{"formula": "TiSiC2(11-20) slab", "sg": "P3m1", "case": "slab thickness = 9.7 Å", "xc": "MACE-MPA-0+D3(BJ) (machine-learned potential)", "surface energy per unit area [J m⁻²]": 2.37}
{"formula": "TiMoN(110) slab", "sg": "I4_1md", "case": "slab thickness = 7.4 Å", "xc": "WC", "surface energy per unit area [J m⁻²]": 3.10}
{"formula": "LaYIrGa(010) slab", "sg": "Amm2", "case": "slab thickness = 8.3 Å", "xc": "BEEF-vdW", "remark": "doubtful: it includes the strain energy of another functional's geometry", "surface energy per unit area [J m⁻²]": 0.96}
{"formula": "IrGeSe", "sg": "P21", "case": "(100) surface, 11.2 Å film", "xc": "HSE", "remark": "doubtful: it includes the strain energy of another functional's geometry", "surface energy per unit area [J m⁻²]": 0.98}
{"formula": "Y2SnC(11-20) slab", "sg": "R-3m", "case": "slab thickness = 7.2 Å", "xc": "LDA", "remark": "doubtful: it includes the strain energy of another functional's geometry", "surface energy per unit area [J m⁻²]": 1.35}
{"formula": "PtCuGa4(101) slab", "sg": "P4/mmm", "case": "slab thickness = 10.1 Å", "xc": "r2SCAN+SOC", "remark": "doubtful: it includes the strain energy of another functional's geometry", "surface energy per unit area [J m⁻²]": 1.04}
{"formula": "ThCu2P2", "sg": "P-3m1", "case": "(11-20) surface, 5.9 Å film", "xc": "r²SCAN", "surface energy per unit area [J m⁻²]": 1.20}
{"formula": "Ag2HgSiSe4", "sg": "I-42m", "case": "(100) surface, 11.7 Å film", "xc": "r²SCAN", "surface energy per unit area [J m⁻²]": 0.40}
{"formula": "YAgSSe(0001) slab", "sg": "R-3m", "case": "slab thickness = 10.9 Å", "xc": "MS1", "remark": "doubtful: it includes the strain energy of another functional's geometry", "surface energy per unit area [J m⁻²]": 0.23}
{"formula": "Fe4Co(010) slab", "sg": "Fmmm", "case": "slab thickness = 5.9 Å", "xc": "HSE", "remark": "doubtful: it includes the strain energy of another functional's geometry", "surface energy per unit area [J m⁻²]": 2.25}
{"formula": "In6N3PAs2(10-10) slab", "sg": "P31m", "case": "slab thickness = 5.8 Å", "xc": "LDA", "remark": "doubtful: it includes the strain energy of another functional's geometry", "surface energy per unit area [J m⁻²]": 0.61}
{"formula": "SrPd2Si2(100) slab", "sg": "I4/mmm", "case": "slab thickness = 10.7 Å", "xc": "BLYP", "remark": "doubtful: it includes the strain energy of another functional's geometry", "surface energy per unit area [J m⁻²]": 0.64}
{"formula": "Sr3SiO", "sg": "Pnma", "case": "(100) surface, 7.1 Å film", "xc": "r2SCAN+rVV10", "surface energy per unit area [J m⁻²]": 0.71}
{"formula": "TiNb7(100) slab", "sg": "I4/mmm", "case": "slab thickness = 11.5 Å", "xc": "PET-OMAD-S (machine-learned potential)", "surface energy per unit area [J m⁻²]": 2.03}
{"formula": "BaIr2In5(100) slab", "sg": "Immm", "case": "slab thickness = 10.9 Å", "xc": "LDA", "remark": "doubtful: it includes the strain energy of another functional's geometry", "surface energy per unit area [J m⁻²]": 1.14}
{"formula": "U3Si(101) slab", "sg": "I4/mcm", "case": "slab thickness = 4.8 Å", "xc": "HSE", "remark": "doubtful: it includes the strain energy of another functional's geometry", "surface energy per unit area [J m⁻²]": 1.67}
{"formula": "ordered ZnSe0.5Te0.5(110) slab", "sg": "I-42d", "case": "slab thickness = 14.5 Å", "xc": "GGA-PBEsol", "surface energy per unit area [J m⁻²]": 0.37}
{"formula": "Ba8Pt3Pd2(110) slab", "sg": "C2/m", "case": "slab thickness = 7.6 Å", "xc": "r2SCAN+rVV10+SOC", "remark": "doubtful: it includes the strain energy of another functional's geometry", "surface energy per unit area [J m⁻²]": 0.54}
{"formula": "SrLa4Se5", "sg": "I4/mmm", "case": "(110) surface, 12.1 Å film", "xc": "PET-OMAD-S (machine-learned potential)", "surface energy per unit area [J m⁻²]": 0.43}
{"formula": "ZrNbGa(100) slab", "sg": "I4/mmm", "case": "slab thickness = 9.6 Å", "xc": "GGA-PBEsol", "surface energy per unit area [J m⁻²]": 2.33}
{"formula": "ZrTiN(100) slab", "sg": "Pmmn", "case": "slab thickness = 9.5 Å", "xc": "GGA-PBEsol", "surface energy per unit area [J m⁻²]": 2.59}
{"formula": "CaRh2Ge2(100) slab", "sg": "P4/nmm", "case": "slab thickness = 6.3 Å", "xc": "r2SCAN+SOC", "remark": "doubtful: it includes the strain energy of another functional's geometry", "surface energy per unit area [J m⁻²]": 1.23}
{"formula": "GdBiO4(001) slab", "sg": "P2_1/c", "case": "slab thickness = 11.6 Å", "xc": "GGA-PBEsol", "surface energy per unit area [J m⁻²]": 1.09}
{"formula": "Mg2LaPt2(100) slab", "sg": "I4/mmm", "case": "slab thickness = 6.1 Å", "xc": "LDA", "remark": "doubtful: it includes the strain energy of another functional's geometry", "surface energy per unit area [J m⁻²]": 1.26}
{"formula": "BaPt2Sb2", "sg": "C2/m", "case": "(110) surface, 9.5 Å film", "xc": "r²SCAN", "surface energy per unit area [J m⁻²]": 0.62}
{"formula": "AuInSb(110) slab", "sg": "F-43m", "case": "slab thickness = 11.8 Å", "xc": "r2SCAN-L", "remark": "doubtful: it includes the strain energy of another functional's geometry", "surface energy per unit area [J m⁻²]": 0.32}
{"formula": "MgCdHgS3(010) slab", "sg": "Imm2", "case": "slab thickness = 4.1 Å", "xc": "GGA-PBEsol", "surface energy per unit area [J m⁻²]": 0.36}
{"formula": "TaRuRhGa", "sg": "I-4m2", "case": "(100) surface, 4.1 Å film", "xc": "PET-OMAD-S (machine-learned potential)", "surface energy per unit area [J m⁻²]": 2.21}
{"formula": "fcc Au(0001) slab", "case": "slab thickness = 9.8 Å", "xc": "EAM (force field)", "surface energy per unit area [J m⁻²]": 0.79, "measured": "Au (Fm-3m): mean surface energy = 1.4 J/m² (solid-vapor)"}
{"formula": "Na4UO5(001) slab", "sg": "I4/m", "case": "slab thickness = 4.6 Å", "xc": "N12", "surface energy per unit area [J m⁻²]": 0.46}
{"formula": "Cs2TeO2F4", "sg": "C2/m", "case": "(010) surface, 6.3 Å film", "xc": "SevenNet-l3i5 (machine-learned potential)", "surface energy per unit area [J m⁻²]": 0.15}
{"formula": "Zr2CoGa(010) slab", "sg": "P2_1/m", "case": "slab thickness = 11.3 Å", "xc": "PET-OMat-S (machine-learned potential)", "surface energy per unit area [J m⁻²]": 1.68}